Task: estimate the r²SCAN result for CoPtGe4 (space group R-3m).
Answer: R at λ = 450 nm 49 %, R at λ = 550 nm 52 %, R at λ = 633 nm 52 % and R at λ = 650 nm 52 %

Task: estimate the r²SCAN result for W<sub>3</sub>IrB<sub>3</sub> (space group No. 63).
Answer: R at λ = 450 nm 54 %, R at λ = 550 nm 61 %, R at λ = 633 nm 61 % and R at λ = 650 nm 61 %

Task: estimate the r²SCAN result for Sc<sub>3</sub>NiAu<sub>2</sub>Zn<sub>3</sub> (space group No. 189).
Answer: R at λ = 450 nm 53 %, R at λ = 550 nm 59 %, R at λ = 633 nm 62 % and R at λ = 650 nm 62 %

Q: What does r²SCAN give for La<sub>2</sub>NiGa<sub>7</sub> (space group No. 115)?
A: The R at λ = 450 nm is 55 %, the R at λ = 550 nm is 59 %, the R at λ = 633 nm is 63 % and the R at λ = 650 nm is 63 %.